First-principles data

HSE06 predicts that monoclinic Ca1 P2 Si7 Zn1 (space group P2₁/m) has an enthalpy of formation of -0.3 eV per atom.

r2SCAN+rVV10 gives Ge4Te3S (space group R-3m) an enthalpy of formation of -0.1 eV per atom.

HSE06 predicts that tetragonal O4 Pa1 Y1 (space group P4/mmm) has an enthalpy of formation of -3.9 eV per atom.

r2SCAN predicts that Ni2NbAl (space group Fm-3m) has an enthalpy of formation of -0.5 eV per atom.